Simulation summary

We ran HSE06 on r²SCAN geometries on ZnO (P63mc) with Mo on 6.25% of the Zn sites (2.6×10²¹ cm⁻³) (periodic array of neutral dopants, at the undoped r2SCAN lattice, site symmetry m, no spin-orbit coupling) (remark: not checked against measurements; another form is close in energy, and other methods may prefer it) and found that its calculated ⟨E_IB⟩ − E_V of the lowest majority-spin gap impurity band is 1.33 eV, its calculated minimum energy of the lowest spin-majority impurity band in the band gap, measured from the valence band maximum is 1.20 eV, its calculated lowest majority-spin in-gap IB top above the VBM is 1.47 eV, its occupancy of the lowest majority-spin impurity band in the band gap is 100 %, its Mo character of the lowest majority spin in-gap impurity band is 74 % and its weight on atoms neighboring Mo of the lowest majority-spin impurity band in the band gap is 17 %.
When InAlP2 (P-4m2) with O on 3.12% of the P sites (6.8×10²⁰ cm⁻³) (ordered alloy, periodic array of neutral dopants, at the undoped r2SCAN lattice, no spin-orbit coupling) is calculated with LAK on r²SCAN geometries (remark: not checked against measurements), the calculated ⟨E_IB⟩ − E_V of the lowest majority-spin gap impurity band is 0.62 eV, the calculated minimum energy of the lowest spin-majority impurity band in the band gap, measured from the valence band maximum is 0.52 eV, the calculated lowest majority-spin in-gap IB top above the VBM is 0.67 eV, the occupancy of the lowest majority-spin impurity band in the band gap is 100 %, the O character of the lowest majority spin in-gap impurity band is 12 % and the weight on atoms neighboring O of the lowest majority-spin impurity band in the band gap is 41 %.
When P63mc AlN containing 3.0×10²¹ cm⁻³ of Se_N substitutional defects (6.25% of N sites) (periodic array of neutral dopants, at the undoped r2SCAN lattice, no spin-orbit coupling) is calculated with r²SCAN (remark: not checked against measurements; the structure may be peculiar to so small a cell), the calculated ⟨E_IB⟩ − E_V of the lowest majority-spin gap impurity band is 0.15 eV, the calculated minimum energy of the lowest spin-majority impurity band in the band gap, measured from the valence band maximum is -0.27 eV, the calculated lowest majority-spin in-gap IB top above the VBM is 0.51 eV, the occupancy of the lowest majority-spin impurity band in the band gap is 100 %, the Se character of the lowest majority spin in-gap impurity band is 35 % and the weight on atoms neighboring Se of the lowest majority-spin impurity band in the band gap is 11 %.